Q: What does PET-OMat-S (machine-learned potential) give for Al3InSe4 (Cm) (remark: doubtful: it includes the strain energy of another functional's geometry)?
A: The energy of mixing from InSe and AlSe in the P63/mmc structure is 5.162 meV/atom.